Calculated properties

The reaction H* + H* → H2(g) (recombinative desorption) at the two atoms of one dimer (Ge-H and Ge-H) on H-covered Si(001)-2×1, with its top three layers of Ge (periodic surface cell, 2.36 nm²) was studied in transition-state theory on RPBE//r²SCAN+rVV10 (remark: r2SCAN+rVV10 missed its lab check on barriers; a higher saddle may lie on the way; other bonds change too; the surface rearranged as it relaxed), where its log10 of the rate constant of crossing the barrier in s⁻¹ (400 °C) equals -0.8, its log10 of the rate constant of crossing the barrier in s⁻¹ (600 °C) equals 2.6, its log10 of the rate constant of crossing the barrier in s⁻¹ (800 °C) equals 4.7 and its log10 of the rate constant of crossing the barrier in s⁻¹ (1000 °C) equals 6.1.

The etch step (*Si)2SiCl2 + Cl(g) → (*Si)SiCl3 + *Si• (Cl• breaking the Si-Si back bond; once the site has reacted with 1 Cl2) on Cl-terminated Si(100)-(2×1), one Cl per dimer atom (1.18 nm^2 surface supercell) was studied in transition-state theory on HSE06-D3(BJ)//r²SCAN+rVV10 (remark: this method missed its lab check on barriers; includes the strain of a crowded layer; semilocal DFT tends to lower or remove radicals' barriers; the path was followed in a higher electronic state; the saddle may be that of another motion), where its log10 of the rate constant of crossing the barrier in s⁻¹ (from the adsorbed state, 25 °C) equals 9.7, its log10 of the rate constant of crossing the barrier in s⁻¹ (from the adsorbed state, 250 °C) equals 10.8 and its log10 of the rate constant of crossing the barrier in s⁻¹ (from the adsorbed state, 600 °C) equals 11.3.

Within transition-state theory on rev-vdW-DF2//r²SCAN+rVV10, the reaction N-BCl2* + N2H4 → N-BCl(NHNH2)* + HCl (co-reactant's ligand exchange; following N-H* + BCl3 → N-BCl2* + HCl; the grafted B is bonded to one NH of the surface) on NH2/NH-terminated β-Si3N4(0001) (6.0 NH2 nm⁻², 6.0 NH nm⁻²) (periodic surface cell, 1.50 nm²) (remark: r2SCAN+rVV10 missed its lab check on barriers; the products lie above the transition state) is found to have a log10 of the rate constant of crossing the barrier in s⁻¹ (from the adsorbed state, 400 °C) of 9.1.

Within transition-state theory on r²SCAN+rVV10, the etch step (*O)3Si(CH3) + HF(g) + HF(g) → (*O)3SiF + CH4(g) + HF(g) (HF replacing CH3, with a second HF as the proton's relay) on amorphous SiO2 with a surface Si-CH3 density of 4.1 nm⁻² (Si site with initial Si-O bond lengths of 1.61, 1.64 and 1.66 Å and Si-C of 1.84 Å, cleavage of the 1.84 Å bond, 1.45 nm² surface cell) (remark: this method missed its lab check on barriers; a higher saddle may lie on the way; may include the release of crowding strain; one patch of a glass that a learned potential made; one site of one small amorphous model) is found to have a log10 of the rate constant of crossing the barrier in s⁻¹ (from the adsorbed state, 25 °C) of -26.8, a log10 of the rate constant of crossing the barrier in s⁻¹ (from the adsorbed state, 250 °C) of -10.5 and a log10 of the rate constant of crossing the barrier in s⁻¹ (from the adsorbed state, 600 °C) of -1.9.

The reaction Ga(CH3)2* + H* → GaCH3* + CH4(g) (elimination from an adsorbed fragment; the group's CH3 leaves with the other site's H) at neighbouring atoms of two dimers in one row (Ge-Ga(CH3)2 and Ge-H) on H/Ge(001)-(2×1), H-covered everywhere but the reaction site (periodic surface cell, 2.56 nm²) was studied in transition-state theory on RPBE//r²SCAN+rVV10 (remark: not checked against measurements), where its log10 of the rate constant of crossing the barrier in s⁻¹ (300 °C) equals -1.4, its log10 of the rate constant of crossing the barrier in s⁻¹ (400 °C) equals 0.7 and its log10 of the rate constant of crossing the barrier in s⁻¹ (500 °C) equals 2.3.

The ligand transfer O* + COCl2 → O-COCl* + Cl*, which hands Cl to a top Zn atom (originally bonded to 3 O) on clean (10-10) facet of wurtzite-structure ZnO (1.34 nm^2 surface supercell) was studied in transition-state theory on HSE06-D3(BJ)//r²SCAN+rVV10 (remark: not checked against measurements), where its log10 of the rate constant of crossing the barrier in s⁻¹ (from the adsorbed state, 150 °C) equals 11.1, its log10 of the rate constant of crossing the barrier in s⁻¹ (from the adsorbed state, 250 °C) equals 11.3 and its log10 of the rate constant of crossing the barrier in s⁻¹ (from the adsorbed state, 350 °C) equals 11.4.

Within transition-state theory on rev-vdW-DF2//r²SCAN+rVV10, the reaction NH3(g) → NH2* + H* (dissociative adsorption; NH2 goes to the Ga atom and H to the N atom) at two bonded surface atoms (bare Ga and bare N) on clean GaN(10-10), with one In atom in the nearest like top site that isn't bonded to the site (1.32 nm² cell) (remark: r2SCAN+rVV10 missed its lab check on barriers; the adsorbed state is at another site) is found to have a log10 of the rate constant of crossing the barrier in s⁻¹ (from the adsorbed state, 700 °C) of 9.1, a log10 of the rate constant of crossing the barrier in s⁻¹ (from the adsorbed state, 900 °C) of 9.9 and a log10 of the rate constant of crossing the barrier in s⁻¹ (from the adsorbed state, 1100 °C) of 10.4.

Within transition-state theory on ωB97M-V//r²SCAN+rVV10, the ligand transfer F* + SiHCl(CH3)2 → Cl* + SiHF(CH3)2, which hands Cl to a top Al atom (originally bonded to 3 O and 3 F) on fluorinated alpha-Al2O3(0001), 15.3 F/nm² (1.37 nm^2 surface supercell) (remark: r2SCAN+rVV10 missed its lab check on barriers; a surface atom is also pulled from its site) is found to have a log10 of the rate constant of crossing the barrier in s⁻¹ (from the adsorbed state, 150 °C) of -19.4, a log10 of the rate constant of crossing the barrier in s⁻¹ (from the adsorbed state, 250 °C) of -13.3 and a log10 of the rate constant of crossing the barrier in s⁻¹ (from the adsorbed state, 350 °C) of -9.1.

Within transition-state theory on HSE06-D3(BJ)//r²SCAN+rVV10, the reaction H* + H* → H2(g) (recombinative desorption) at the two atoms of one dimer (Si-H and Si-H) on otherwise clean Si(001)-2×1, with one C atom just under the site (2.36 nm² cell) (remark: r2SCAN+rVV10 missed its lab check on barriers; a lower path may exist) is found to have a log10 of the rate constant of crossing the barrier in s⁻¹ (400 °C) of -5.5, a log10 of the rate constant of crossing the barrier in s⁻¹ (600 °C) of -1.1, a log10 of the rate constant of crossing the barrier in s⁻¹ (800 °C) of 1.6 and a log10 of the rate constant of crossing the barrier in s⁻¹ (1000 °C) of 3.5.

The etch step *MoO + *F → MoOF(g) (the Mo is an adatom, and takes F from the terrace) on Mo(110) with 0.9×10¹⁴ F/cm² on its terrace (1.12 nm^2 surface supercell) was studied in transition-state theory on r²SCAN+rVV10 (remark: not checked against measurements; a higher saddle may lie on the way; the products lie above the transition state), where its log10 of the rate constant of crossing the barrier in s⁻¹ (25 °C) equals 7.3, its log10 of the rate constant of crossing the barrier in s⁻¹ (250 °C) equals 9.7 and its log10 of the rate constant of crossing the barrier in s⁻¹ (600 °C) equals 11.0.